Computed values

Calculations on Al6WO12 (space group R-3) (at 6 GPa) with DSH yield a calculated minimum direct energy gap of 5.959 eV. With DFT (r2SCAN), we obtain for GaPOS₃ (space group #1) a calculated minimum direct energy gap of 3.439 eV. Calculations on ordered CsK₁.₅Na₀.₅H₂F (space group #5) (+1.5% biaxial strain in the (001) plane) with DD-PBE0 yield a calculated minimum direct energy gap of 6.180 eV. Calculations on TiAs₂O₆H₂ (space group #147) with GW (G0W0@PBEsol) yield a calculated minimum direct energy gap of 5.026 eV. Calculations on K2PtS2 (space group Immm) (+3% biaxial strain in the (010) plane, other dimensions held) with hybrid DFT (HSE06) yield a calculated minimum direct energy gap of 2.940 eV. Calculations on 2H-Si (+1% biaxial strain in the (11-20) plane) with GW (G0W0@r²SCAN) yield a calculated minimum direct energy gap of 1.741 eV. As measured, unstrained Si (Fd-3m) has a smallest direct gap of 3.4 eV (300 K). With LAK, we obtain for Al₂BP₃ (space group #119) a calculated minimum direct energy gap of 1.736 eV. With hybrid DFT (HSE06), we obtain for ordered Rb₀.₅K₀.₅TlIn₂Te₂ (space group #12) (on the lattice of RbKTl2Au4Te4) a calculated minimum direct energy gap of 0.388 eV. With hybrid DFT (HSE06), we obtain for Pb₂AlNbO₆ (space group #25) a calculated minimum direct energy gap of 2.969 eV. With DD-r²SCANH, we obtain for LiZrRuP (space group #216) a calculated minimum direct energy gap of 2.424 eV. With GW (G0W0@r²SCAN), we obtain for Ca2NBr (space group R3m) a calculated minimum direct energy gap of 3.739 eV. Calculations on Ca2SiSe5 (space group Cm) with DFT (r2SCAN) yield a calculated minimum direct energy gap of 1.018 eV. With hybrid DFT (HSE06), we obtain for WSnO₄ (space group #52) (+0.75% biaxial strain in the (100) plane) (remark: doubtful: two programs disagree under PBEsol) a calculated minimum direct energy gap of 2.471 eV. Experimentally, unstrained WSnO4 (β, P213) has an optical gap of 2.91 eV (powder, microcubes). Calculations on BeHF (space group #24) with DFT (r2SCAN) yield a calculated minimum direct energy gap of 6.946 eV. Calculations on KSeO₂F (space group #11) with DFT-LDA yield a calculated minimum direct energy gap of 3.284 eV. Calculations on Cs₂H₂FCl₃ (space group #42) (-1.2% uniaxial strain along [100]) with DFT (r2SCAN) yield a calculated minimum direct energy gap of 5.526 eV.